Calculated properties

compound	space group	theory	result
hafnium titanium antimonide (Hf2TiSb)	P4/mmm	LDA (VWN)	magnetic moment 0.00 μB per atom
PtAu5 intermetallic	C2/m	DFT-HSE06	computed energy band gap 0.00 eV